compound & case & functional & remark & mean cation–O bond length for 2-coordinate O on the positively polarized surface [Å] & average Bader charge of 2-fold coordinated O on the positive polar surface [e] & mean cation–O bond length for 3-coordinate O on the positively polarized surface [Å] & average Bader charge of 3-fold coordinated O on the positive polar surface [e] \\
\hline
a free-standing (011) film of 16 cation layers cut from polar orthorhombic (Pca21) Hf0.5Zr0.5O2 & polar axis c, Hf and Zr in alternate planes, bare & r2SCAN+rVV10 & not checked against measurements; it may have no barrier to the lower form; only metastable & 2.01 & -1.29 & 2.14 & -1.32 \\